DFT results

- two-atom system of uncharged Co and Cd in free space, pair energy minus the sum of the isolated-atom energies, lowest state found: scalar-relativistic CCSD(T) (remark: not checked against measurements; less sure, as one determinant describes the pair poorly) interaction energy (1.3 Å apart) 41.21 eV, interaction energy (1.4 Å apart) 27.44 eV
- Cu (Fm3̄m), pair of substitutional tungsten (replacing copper) and interstitial nitrogen atoms, 108-site cell, d_pair = 1.86 Å, 4 host neighbors in common, CN(N–Cu) = 5: r2SCAN meta-GGA (remark: not checked against measurements) binding energy (positive if they attract) 1.356 eV
- gallium zinc oxide (amorphous, 1 Ga per 5 Zn), O atom (neighbours Ga at 1.85 Å (which has 3 O), Zn at 1.95 Å (4 O), Zn at 1.95 Å (3 O); 2.36 Å from the defect) at an O vacancy holding one H (charge 0; as H on metal; the missing O was bonded to 1 Ga and 3 Zn; nearest metals Ga at 1.7 Å, Zn at 2.0 Å, Zn at 2.0 Å, Zn at 2.2 Å and Zn at 3.1 Å): HSE06 on r2SCAN geometries (remark: a learned potential made the glass; this form is never the stable one in HSE06) net s spin on the atom (in its PAW sphere) 0.004 electrons, net p spin on the atom (in its PAW sphere) 0.043 electrons
- TiN (100), bare, reaction MoCp2H2 → C10H11Mo* + H* (by C-H scission, with the H going to the surface's N; MoCp2H2 = bis(cyclopentadienyl)dihydridomolybdenum), slab cell with a surface area of 1.16 nm²: rev-vdW-DF2//r2SCAN+rVV10 (remark: r2SCAN+rVV10 missed its lab check on barriers; a higher saddle may lie on the way; crowded by its periodic images; the adsorbed molecule has a nearly broken bond) activation barrier (from the adsorbed state) 1.24 eV